Computed values

ZnInCrS4 in Imma by DFT-r2SCAN -> shear modulus 39.9 GPa, Young's modulus 104 GPa, Poisson ratio 0.30, density 4.34 g/cm³, hydrostatic bulk modulus 85.0 GPa, universal anisotropy index 0.40
Nb2Ni2Sn in P42/mnm by DFT-r2SCAN -> electrons per atom (filled shells, Sn 5p) 2.9, band centre from the Fermi level (filled shells, Sn 5p) -4.05 eV
K2TlMnBr6 in P-1 by DFT-HSE06 -> calculated least direct gap 0.62 eV, calculated band gap with spin-orbit coupling 0.57 eV
Y6C3Cl5 in C2/m by DFT-r2SCAN -> states at the Fermi level per eV per atom of its element (Y 4d) 0.34, states at the Fermi level per eV per atom of its element (C 2p) 0.034, states at the Fermi level per eV per atom of its element (Cl 3p) 0.014
cubic perovskite AgNiF3 by r2SCAN+U -> gap slope with pressure -3.5 meV/GPa, calculated gap slope with log volume 0.36 eV, calculated least direct gap slope with log volume 1.63 eV, log moment slope with log volume 0.06, hydrostatic bulk modulus 103 GPa
BaPdZn in P213 by DFT-r2SCAN -> reflectance (450 nm) 48 %, reflectance (550 nm) 49 %, reflectance (633 nm) 55 %, reflectance (650 nm) 56 %
Ag2Au3Al2 in C2/m by DFT-r2SCAN -> mean Bader basin volume (Ag) 19.1 Å³, mean Bader basin volume (Au) 22.8 Å³, mean Bader basin volume (Al) 7.6 Å³
BaAu2Zn in Pnma by DFT-r2SCAN -> calculated band gap with spin-orbit coupling 0.00 eV
CoNi6Rh2 in C2/m by DFT-r2SCAN -> elastic constant (C44) 154 GPa, elastic constant (C55) 89.2 GPa, elastic constant (C66) 141 GPa, elastic constant (C15) 29.6 GPa, elastic constant (C25) 13.4 GPa, elastic constant (C35) -42.8 GPa
Ba3Ga5 in Cmcm by DFT-r2SCAN -> plasma frequency 2.52 eV, rms Fermi velocity 3.97 ×10⁵ m/s, resistivity times mean free path 32.4 ×10⁻¹⁶ Ω m², lowest plasma frequency 1.89 eV, highest plasma frequency 3.34 eV, resistivity times mean free path along best axis 18.7 ×10⁻¹⁶ Ω m²
K4U3PuO12 in C2/m by r2SCAN+U -> volume 16.0 Å³/atom
Ca2Cu in C2/m by DFT-r2SCAN -> bulk modulus 25 GPa